Computed values

LDA predicts that TiPt in R3̄m has an E_form of -0.61 eV atom⁻¹.
GGA-PBEsol gives YCuCoP₂ in I4̄m2 an E_form of -0.91 eV atom⁻¹.
GGA-PBEsol gives ordered Cs₀.₅K₀.₅TlSe₂ in I4 an E_form of -0.64 eV atom⁻¹.
WC gives YPdAu₄ in R3m (remark: doubtful: it includes the strain energy of another functional's geometry) an E_form of -0.54 eV atom⁻¹.
rSCAN gives NbSi in P6₃/mmc (remark: doubtful: it includes the strain energy of another functional's geometry) an E_form of -0.33 eV atom⁻¹.
SevenNet-l3i5 (machine-learned potential) predicts that FeCo2Rh in I-4m2 has an E_form of 0.05 eV atom⁻¹.
rev-vdW-DF2 gives Ta2WVO8 in P3m1 (remark: doubtful) an E_form of -2.27 eV atom⁻¹.
SevenNet-0 (machine-learned potential) predicts that CuO in Cmce (started as Cmce) (remark: doubtful: it includes the strain energy of another functional's geometry) has an E_form of -0.48 eV atom⁻¹. In the lab, CuO (C2/c) shows a formation enthalpy of -157 kJ/mol (298 K).